Simulation summary

r2SCAN run on hexagonal AlNTi2 (P6_3/mmc), plane: (0 0 1), along: 1 0 0 finished: ideal shear strength of the (001) planes along a = 14.5 GPa, shear strain at the peak stress = 15 %